Computed values

Task: estimate the r²SCAN with HSE06's shift result for non-crystalline Se-Sb-Ge-Ag (18 at.% Sb, 12 at.% Ge and 10 at.% Ag, balance Se) (remark: a learned potential made the glass).
Answer: refractive index at 1550 nm 3.016

Q: What does r²SCAN+rVV10 give for non-crystalline S-Ga-Si-Se (25 at.% Ga, 25 at.% Si and 22 at.% Se, balance S) (remark: a learned potential made the glass)?
A: The density is 3.464 g/cm³, the Young's modulus is 43.6 GPa, the mean coordination is 3.16, the mean bond length is 2.341 Å and the formation energy is -0.427 eV/atom.

Q: What does r²SCAN give for non-crystalline Se-Ge-Sb (25 at.% Ge and 15 at.% Sb, balance Se) (remark: a learned potential made the glass)?
A: The static dielectric constant is 14.7.

Task: estimate the r²SCAN result for amorphous Si54B35Mg11 oxynitride with 50% N (remark: a learned potential made the glass).
Answer: static dielectric constant 6.17

Q: What does r²SCAN give for non-crystalline As-Te-Sb (34 at.% Te and 16 at.% Sb, balance As) (remark: a learned potential made the glass)?
A: The static dielectric constant is 29.0.

Task: estimate the r²SCAN result for non-crystalline zinc germanium tungsten silicon oxide (Ge/(Zn+Ge+W+Si) = 0.29, W/(Zn+Ge+W+Si) = 0.16, Si/(Zn+Ge+W+Si) = 0.05) (remark: a learned potential made the glass).
Answer: static dielectric constant 9.53

Task: estimate the HSE result for amorphous La50Al35Si15 oxide (remark: a learned potential made the glass).
Answer: theoretical gap with tail states 5.31 eV

Task: estimate the r²SCAN result for non-crystalline aluminum magnesium tantalum oxide (Mg/(Al+Mg+Ta) = 0.29, Ta/(Al+Mg+Ta) = 0.24) (remark: a learned potential made the glass).
Answer: formation energy -3.027 eV/atom

Task: estimate the r²SCAN+rVV10 result for non-crystalline Se-Te-Ge-Sb (25 at.% Te, 20 at.% Ge and 5 at.% Sb, balance Se) (remark: a learned potential made the glass).
Answer: density 4.712 g/cm³, Young's modulus 16.3 GPa, mean coordination 2.50, mean bond length 2.501 Å and formation energy -0.104 eV/atom

Q: What does r²SCAN with HSE06's shift give for non-crystalline Ge-Te-Sb-Se (34 at.% Te, 16 at.% Sb and 12 at.% Se, balance Ge) (remark: a learned potential made the glass; this method failed a lab check: Tauc gap, between like materials)?
A: The theoretical Tauc gap is 0.403 eV.

Task: estimate the r²SCAN+rVV10 result for amorphous C79Si21 at 2.554 g/cm³ (remark: a learned potential made the glass).
Answer: Young's modulus 247 GPa, mean coordination 3.42, mean bond length 1.667 Å, formation energy 0.530 eV/atom and pressure 0.58 GPa

Task: estimate the HSE result for non-crystalline S-As-Ge-Ga (24 at.% As, 22 at.% Ge and 11.5 at.% Ga, balance S) (remark: a learned potential made the glass).
Answer: theoretical gap without tail states 2.09 eV

Task: estimate the r²SCAN result for amorphous H50Si30N20 at 1.970 g/cm³ (remark: a learned potential made the glass).
Answer: static dielectric constant 5.81

Q: What does r²SCAN+rVV10 give for non-crystalline gallium germanium tungsten zinc oxide (Ge/(Ga+Ge+W+Zn) = 0.3, W/(Ga+Ge+W+Zn) = 0.2, Zn/(Ga+Ge+W+Zn) = 0.2) (remark: a learned potential made the glass)?
A: The density is 5.123 g/cm³, the Young's modulus is 65.1 GPa, the mean coordination of the cations is 4.54, the mean bond length is 1.860 Å and the formation energy is -1.91 eV/atom.

Task: estimate the r²SCAN result for a-W-Ir (37 at.% Ir, balance W) (remark: a learned potential made the glass).
Answer: density 19.63 g/cm³, mean coordination 12.3, mean bond length 2.818 Å and formation energy 0.114 eV/atom

Q: What does r²SCAN give for non-crystalline silicon aluminum oxide (Si₀.₉₄Al₀.₀₆O₁.₉₇) (remark: a learned potential made the glass)?
A: The static dielectric constant is 3.98.